1. CaMg$_2$Al$_2$N$_4$ in Cm: AM05 (remark: doubtful: it includes the strain energy of another functional's geometry) formation energy -1.22 eV/atom
2. GaB$_2$As$_2$Sb in Imm2, (100)-oriented surface, 5.3 Å thick: r2SCAN+SOC work function 5.09 eV
3. reidite (ZrSiO4) in I41/a, Li substituting for Si, 1 in 4: BLYP net spin moment of the cell 3 μB, largest spin moment on one atom 0.581 μB
4. Cu$_2$AlTeSe$_2$ in Cmc2$_1$, (100)-oriented surface, 11.8 Å thick: HISS work function 6.18 eV
5. Nb$_4$Mo$_2$Si$_3$Ge in Amm2: PET-OMat-S (machine-learned potential) volume 15.8 Å³/atom
6. NaAgN$_2$O$_4$ in Fdd2, (100)-oriented surface, 9.6 Å thick: r2SCAN electron affinity 3.43 eV
7. Heusler TiNi$_2$Al: r2SCAN volume 12.5 Å³/atom
8. Pd$_3$Cu in P6$_3$/mmc, (0001)-oriented surface, 8.9 Å thick: r2SCAN density of states within about 0.2 eV of the Fermi level 1.150 states/eV per atom
9. LaPdGaAl2 in Imm2, (010) surface, 8.7 Å film: optB88-vdW density of states within about 0.2 eV of the Fermi level 0.669 states/eV per atom
10. BaNiSi in P4/nmm, (100)-oriented surface, 12.0 Å thick: r2SCAN surface energy 0.81 J/m2
11. Mg$_4$Mo$_3$WN$_8$ in Imm2: OFR2 (remark: doubtful: it includes the strain energy of another functional's geometry) formation energy -1.12 eV/atom
12. Ba$_2$ZrFeO$_6$ in Fm$\bar{3}$m, Rb substituting for Ba, 1/6 substitution: PBEsol lattice constant a 7.966 Å, mean distance from the doped site to its 12 nearest neighbours 2.845 Å, change in volume per atom -0.538 %